{"formula": "Mn1 Mo1 Ni14", "sg": "P4/mmm", "xc": "r2SCAN with spin–orbit coupling", "m_L(Mn) with spins along the c direction [μ_B]": 0.014, "orbital contribution to the Mn magnetic moment with spins oriented along the a axis [μ_B]": 0.016}
{"formula": "Fe1 Ni5 Pt2", "sg": "I4/mmm", "xc": "r2SCAN with spin–orbit coupling", "m_L(Fe) with spins along the c direction [μ_B]": 0.048, "m_L(Pt) with spins along the c direction [μ_B]": 0.063, "orbital contribution to the Fe magnetic moment with spins oriented along the a axis [μ_B]": 0.049, "orbital contribution to the Pt magnetic moment with spins oriented along the a axis [μ_B]": 0.083}
{"formula": "Ca3VI8", "sg": "R-3m", "xc": "r2SCAN with spin–orbit coupling", "m_L(V) with the spin axis along [−0.21 0.21 1] [μ_B]": 0.018, "orbital magnetic moment of vanadium with spins along [110] [μ_B]": 0.019}
{"formula": "Ba1 Cr1 H6 Na1", "sg": "F-43m", "xc": "r2SCAN with spin–orbit coupling", "m_L(Cr) with spins along the c direction [μ_B]": -0.016, "orbital contribution to the Cr magnetic moment with spins oriented along the a axis [μ_B]": -0.016}
{"formula": "Co2IrGa3", "sg": "P4/mmm", "xc": "r2SCAN with spin–orbit coupling", "orbital contribution to the Co magnetic moment with spins oriented along the a axis [μ_B]": 0.031}
{"formula": "Li3 O6 Ti1 V2", "sg": "P-1", "xc": "r2SCAN with spin–orbit coupling", "m_L(V) with the spin axis along [−0.23 −0.27 1] [μ_B]": -0.027, "m_L(V) with the spin axis along [1 −0.65 −0.05] [μ_B]": -0.026}
{"formula": "Fe2 O6 W1", "sg": "Pnnm", "xc": "r2SCAN with spin–orbit coupling", "m_orb(Fe) for M ∥ b [μ_B]": 0.015, "m_L(Fe) with spins along the c direction [μ_B]": 0.013}
{"formula": "Cu1 Pd5", "sg": "C2/m", "xc": "r2SCAN with spin–orbit coupling", "m_L(Cu) with the spin axis along [1 0 0.51] [μ_B]": 0.006}
{"formula": "Co1 Mg1 Y2", "sg": "P4/mmm", "xc": "r2SCAN with spin–orbit coupling", "m_L(Y) with spins along the c direction [μ_B]": -0.005, "orbital contribution to the Y magnetic moment with spins oriented along the a axis [μ_B]": -0.006}
{"formula": "Au1 Ga2 Ir2 Mn1 Ti2", "sg": "Pmm2", "xc": "r2SCAN with spin–orbit coupling", "orbital contribution to the Mn magnetic moment with spins oriented along the a axis [μ_B]": 0.022, "m_orb(Mn) for M ∥ b [μ_B]": 0.020}
{"formula": "Fe3 In1 Sn5", "sg": "P6/mmm", "xc": "r2SCAN with spin–orbit coupling", "m_L(Fe) with spins along the c direction [μ_B]": 0.073, "m_L(In) with spins along the c direction [μ_B]": -0.009, "orbital contribution to the Fe magnetic moment with spins oriented along the a axis [μ_B]": 0.085, "orbital contribution to the In magnetic moment with spins oriented along the a axis [μ_B]": -0.009}
{"formula": "Ir1 Ru1 V2", "sg": "Cmcm", "xc": "r2SCAN with spin–orbit coupling", "orbital contribution to the Ir magnetic moment with spins oriented along the a axis [μ_B]": 0.011}